Simulation summary

We ran DFT (r2SCAN) on the V_{Y}^{×} defect in monoclinic Y-Au-Bi compound YAuBi2 (C2/m) (32-atom simulation cell) and found that its avg. 1NN radial relaxation around the defect (+ outward, − inward) is -0.071 angstrom and its maximum displacement of a host atom from its unrelaxed position is 0.215 angstrom.

When the Fe_{Ni} defect (site 3 of 5) in tetragonal Ta-Mn-Ni compound TaMn3Ni12 (P4/mmm) (with 8.33% iron) is calculated with hybrid DFT (HSE06), the electronic density of states near the Fermi level (within about 0.4 eV) is 0.283 states/eV per atom, the spin polarisation of the electronic states near the Fermi level is -20.76 %, the cell spin magnetic moment is 20.1 μB and the highest spin moment of any atom is 4.046 μB.

We ran r2SCAN+SOC on the rhombohedral ordered In0.2Ga0.8P0.2Sb0.8(11-20) surface (R3m) (4.3 Å slab) and found that its ionization energy is 5.16 eV.

When As substituting for S in MgCdSTe (I212121) (1 in 8) is calculated with mBEEF, the calculated largest gap near E_F is 1.200 eV and the calculated electronic gap between occupied and empty levels is 0.386 eV.

We ran DFT (PBEsol) on monoclinic Cd2 Ga1 Li1 S1 Se3 (Cm) and found that its v_L (polycrystal) is 3.788 km/s, its transverse sound velocity v_t of the polycrystalline aggregate is 1.868 km/s and its θ_D from elastic constants is 214.2 K.

We ran r2SCAN+SOC on the (001) surface of Ti3Ge (Cmcm) (9.1 Å film) and found that its electronic density of states near the Fermi level (within about 0.2 eV) is 1.288 states/eV per atom.

We ran PBEsol+SOC on tetragonal Hf-Ti-Cr-Ir compound HfTiCrIr (I4/mmm) and found that its net magnetization is 0.19 μB/atom.

We ran vdW-DF3-opt1 on the V_{Si}^{×} defect (next to 3 Hf, 5 Si and 2 Ti) in monoclinic ordered Hf0.5Ti0.5Ge0.25Si1.75 (C2) (24-atom supercell, referenced to the pure elements) (remark: doubtful: it includes the strain energy of another functional's geometry) and found that its formation enthalpy is 2.50 eV.

We ran hybrid DFT (HSE06) on a (10-10)-oriented surface of hexagonal vanadium zinc nitride (V2ZnN) (P6_3/mmc) (5.0 Å slab) and found that its work function φ is 3.95 eV.

In experiments on Rb2ZrCl6 (Fm-3m), a = 10.2 Å (K2PtCl6 type (J1_1)) and the density is 2.94 g/cm³ (298 K). When vacancy-ordered double perovskite Rb2ZrCl6 (Fm-3m) is calculated with hybrid DFT (HSE06), the cell parameter a is 10.38 angstrom, the density is 2.820 g/cm³, the average nearest-neighbor distance ⟨d_NN⟩ is 2.734 angstrom and the shortest interatomic distance is 2.466 angstrom.

We ran PET-OMat-S (machine-learned potential) on Cu2SiSe4 (I-42m) (remark: without LO-TO splitting) and found that its highest Γ-point phonon frequency is 381 cm⁻¹.

We ran r2SCAN-L on the Hg_{Ga} defect in hexagonal Sr-Pt-Ga compound SrPtGa (P6_3/mmc) (on 1 of 8 sublattice sites) and found that its electronic density of states near the Fermi level (within about 0.4 eV) is 0.553 states/eV per atom.

When a film, in (010) orientation, of Zr-Pt-Zn-Al compound Zr3Pt3ZnAl2 (film thickness ca. 12 Å, Miller–Bravais indices {10-10} in the hexagonal parent, Cu substitution at the outermost Pt positions) is calculated with HISS+SOC, the electronic density of states near the Fermi level (within about 0.2 eV) is 0.417 states/eV per atom.

When a (100)-oriented surface of tetragonal calcium cobalt nickel germanide (CaCoNiGe2) (I-4m2) (4.0 Å slab) is calculated with DFT (PBEsol) (remark: doubtful: this method may have relaxed the cell to another structure than the given one), the work function φ is 4.11 eV.

When tetragonal Mg-Ta-Rh compound MgTa4Rh5 (P4/mmm) is calculated with SevenNet-l3i5 (machine-learned potential), the mean atomic volume is 16.2 Å³/atom.

We ran DFT (r2SCAN) on the Fe_{Co} defect in rhombohedral Mo-Ru-Co-Al compound MoRuCoAl9 (R3) (on 1 of 4 sublattice sites) and found that its cell parameter a is 4.865 angstrom, its c is 25.45 angstrom and its doped-site bond distance d_avg, averaged over the 12 nearest neighbours is 2.703 angstrom.

We ran DFT (r2SCAN) on a film, in (11-20) orientation, of B1 Rb1 S2 (thickness t ≈ 8 Å) and found that its calculated minimum vertical band gap is 3.089 eV.

When the Ru_{Ti} defect in ilmenite MgTiO3 (on 1 of 14 sublattice sites) is calculated with SevenNet-l3i5 (machine-learned potential), the substitutional energy is 7.24 eV.

We ran PET-MAD-S 1.6 (machine-learned potential) on BaPtZn (P63/mmc) and found that its Voigt–Reuss–Hill shear modulus is 21.25 GPa, its modulus of elasticity (Hill average) is 56.58 GPa, its elastic stiffness constant C11 is 100.4 GPa, its elastic stiffness constant C12 is 58.41 GPa, its elastic stiffness constant C13 is 35.69 GPa and its elastic stiffness constant C33 is 65.72 GPa.

We ran DFT (r2SCAN) on the tetragonal Pd-Cu compound PdCu2(001) surface (I4/mmm) (17.8 Å slab) and found that its average nearest-neighbor distance ⟨d_NN⟩ is 2.504 angstrom, its extent of the slab's atomic coordinates along the surface normal is 16.30 angstrom and its shortest interatomic distance is 2.446 angstrom.

When a (100)-oriented surface of tetragonal beryllium silver tin selenide (BeAg2SnSe4) (I-4) (11.8 Å slab) is calculated with DFT (r2SCAN), the E_surf is 0.75 J/m2.

We ran OFR2 on the As_{Co} defect in cubic Ta-Co-Al compound TaCo2Al (Fm-3m) (on 1 of 16 sublattice sites) and found that its electronic density of states near the Fermi level (within about 0.4 eV) is 0.357 states/eV per atom, its spin polarisation of the electronic states near the Fermi level is 15.38 %, its cell spin magnetic moment is 16 μB and its highest spin moment of any atom is 1.168 μB.

When the v_{Te}^{×} defect (site 3 of 4) in hexagonal molybdenum vanadium telluride (Mo3VTe8) (P-6m2) (36-atom supercell, referenced to the pure elements) is calculated with MACE-MPA-0 (machine-learned potential) (remark: doubtful: it includes the strain energy of another functional's geometry), the formation enthalpy is 1.97 eV.

When a vanadium atom occupying a zirconium lattice site in cubic zirconium zinc nitride (Zr3Zn3N) (Fd-3m) (on 1 of 12 sublattice sites) is calculated with DFT (r2SCAN), the electronic density of states near the Fermi level (within about 0.4 eV) is 0.602 states/eV per atom.